[rev-vdW-DF2] NHNH/TiN(100) with mixed N/Ti termination: shortest bond from adsorbate N to surface Ti = 2.06 Å, N-H bond length within the adsorbate = 1.03 Å, N-N bond length within the adsorbate = 1.35 Å
[r²SCAN+rVV10] 1,2,4-triazole adsorbed on hydroxylated anatase TiO2(001), with 4.7 terminal OH per nm², coverage 0.78 per nm², intact (remark: the real surface's reconstruction is left out): shortest bond from adsorbate N to surface Ti = 2.22 Å, shortest hydrogen bond (N-H···O, from the adsorbate's H to the acceptor) = 1.80 Å, largest change in N-H bond length on adsorption = 0.024 Å, largest change in C-N bond length on adsorption = -0.018 Å, largest change in N-N bond length on adsorption = 0.003 Å